Computed values

Within r2SCAN+rVV10 with HSE06 band edges, Hg-site Li in ordered Mg₀.₂₅Hg₀.₇₅S (P4̄3m) (at the chemical potential limit most favorable to the defect) is found to have a formation energy with Fermi level at valence band top (charge +1) of 0.47 eV and a formation energy with Fermi level at valence band top (charge -1) of 1.06 eV.